Crystal, Case, Functional, Remark, Result
bare amorphous Al2O3 substrate, "surface O atom (bonded to 4 Al; 2.6 Å below the adsorbate-free surface's top heavy atom; one of 2 alike) beside reacted GaMe3 (split into C2H6Ga (on O) and CH3 (on Al)), surface coverage 0.90 nm⁻²", r2SCAN ΔSCF on r2SCAN+rVV10 geometries, "its lab check passed, but had no case like this; one small patch, and a learned potential made the glass; other products may be lower", "binding energy Eb of the oxygen 1s level with respect to the vacuum level of the surface without adsorbates (calibrated to one measured line) 537.12 eV; ΔEB(O 1s) relative to the substrate line 0.24 eV; O 1s XPS shift due to initial-state effects, measured from the substrate's own peak 0.45 eV; O 1s final-state shift vs. the substrate line -0.21 eV"
OH-terminated amorphous SiO2 (4.1 OH nm⁻²), "surface O atom (bonded to H and Si, and to Mg of the adsorbate; 0.4 Å below the adsorbate-free surface's top heavy atom; one of 2 alike) beside intact adsorbed MgCp2, surface coverage 0.69 nm⁻²", HSE06 ΔSCF on r2SCAN+rVV10 geometries, "its lab check passed, but had no case like this; one small patch, and a learned potential made the glass; the surface is metastable, as it has a lower form; partly dissociated, with a bond stretched by over 18%", binding energy Eb of the oxygen 1s level with respect to the vacuum level of the surface without adsorbates (calibrated to one measured line) 538.35 eV; ΔEB(O 1s) relative to the substrate line 0.18 eV
hydroxylated (-111) face of monoclinic-phase HfO2 bearing 2.3 terminal and 2.3 bridging OH groups per square nanometer, "surface O atom (bonded to H and Hf, and to In of the adsorbate; 0.1 Å above the adsorbate-free surface's top heavy atom) beside intact adsorbed InCl3, surface coverage 0.76 nm⁻²", HSE06 ΔSCF on r2SCAN+rVV10 geometries, "its lab check passed, but had no case like this", binding energy Eb of the oxygen 1s level with respect to the vacuum level of the surface without adsorbates (calibrated to one measured line) 536.69 eV; ΔEB(O 1s) relative to the substrate line 1.49 eV
hydroxylated m-ZrO2(-111) slab with 4.5 bridge-bonded OH per nm² of surface, "O atom (bonded to C and Hf; accepting an H bond from O; one of 2 alike) of intact adsorbed Hf(OMe)4, surface coverage 0.75 nm⁻²", PBEsol ΔSCF on r2SCAN+rVV10 geometries, "its lab check passed, but had no case like this; a bond of the surface opens", binding energy Eb of the oxygen 1s level with respect to the vacuum level of the surface without adsorbates (calibrated to one measured line) 535.82 eV; ΔEB(O 1s) relative to the substrate line 0.99 eV